Simulation summary

Formula	System	Method	Remark	Energy of the heaped or upright form less the flat-lying form [eV]
Co_3 on ML 1T-HfS2	adsorbed without reacting with the surface	rev-vdW-DF2	the same calculation in r2SCAN+rVV10 missed its lab check; rests on an intact structure that is metastable against reacting with the surface	2.06
a 6-atom Mo cluster on Ta(110)	unreacted with the surface	DFT (PBEsol)	the same calculation in r2SCAN+rVV10 missed its lab check	1.60
Ta2/MoS2 monolayer, freestanding, with 1 in 16 top S atoms vacant	adsorbed without reacting with the surface	rev-vdW-DF2	the same calculation in r2SCAN+rVV10 missed its lab check; only one of the forms has an atom in the vacancy; rests on an intact structure that is metastable against reacting with the surface; the program warned about an electronic state; the flat form isn't level	4.27
6-atom tantalum nucleus on α-cristobalite SiO2(101) bearing 4.9 single (non-geminal) silanols per nm²	adsorbed without reacting with the surface	HSE06+D3(BJ)//r²SCAN+rVV10	the same calculation in r2SCAN+rVV10 missed its lab check; may include a change of the surface itself; rests on an intact structure that is metastable against reacting with the surface; the flat form isn't level	-4.03
adsorbed nickel cluster of 3 atoms on single-layer WSe2	adsorbed without reacting with the surface	rev-vdW-DF2	the same calculation in r2SCAN+rVV10 missed its lab check; rests on an intact structure that is metastable against reacting with the surface; the flat form isn't level	0.55
Ta_6 cluster on the clean GaN(10-10) surface	adsorbed without reacting with the surface	HSE06+D3(BJ)//r²SCAN+rVV10	the same calculation in r2SCAN+rVV10 missed its lab check; a larger cell may hold a lower, longer shape; rests on an intact structure that is metastable against reacting with the surface; the flat form isn't level	0.80
cluster of 5 Co atoms on the clean Ta termination of θ-TaN(0001)	adsorbed without reacting with the surface	RPBE	the same calculation in r2SCAN+rVV10 missed its lab check; its magnetic state differs between methods	1.67
a 5-atom Ag cluster on bare WC(0001), ending in W	unreacted with the surface	DFT (PBEsol)	the same calculation in r2SCAN+rVV10 missed its lab check	0.71
Ag_5 on graphene	adsorbed without reacting with the surface	rev-vdW-DF2	the same calculation in r2SCAN+rVV10 missed its lab check; the program warned about an electronic state	0.18
adsorbed nickel cluster of 4 atoms on single-layer MoSe2	adsorbed without reacting with the surface	rev-vdW-DF2	the same calculation in r2SCAN+rVV10 missed its lab check; rests on an intact structure that is metastable against reacting with the surface	-0.53
Au_5 cluster on an h-BN monolayer	adsorbed without reacting with the surface	DFT (PBEsol)	the same calculation in r2SCAN+rVV10 missed its lab check	-0.18
a 5-atom W cluster on Cu(100)	unreacted with the surface	DFT (PBEsol)	the same calculation in r2SCAN+rVV10 missed its lab check; rests on an intact structure that is metastable against reacting with the surface	-0.92